HSE06 gives the calcium vanadium oxide Ca2VO3 (Immm) a computed band gap of 3.58 eV.

r²SCAN predicts that intermetallic LiRh2Al (Fm-3m) (same cell size and shape as MnRh2Al) has a density of states within about 0.2 eV of the Fermi energy of 0.619 states/eV per atom and an average band velocity magnitude at EF of 6.013 10⁵ m/s.

WC predicts that intermetallic Hf2NbRh6Zn3 (Immm) (remark: doubtful: it includes the strain energy of another functional's geometry) has an E_form of -0.74 eV per atom.

r²SCAN predicts that intermetallic Li3Ga (Fm-3m) has a density of states within about 0.2 eV of the Fermi energy of 0.375 states/eV per atom and an average band velocity magnitude at EF of 8.586 10⁵ m/s.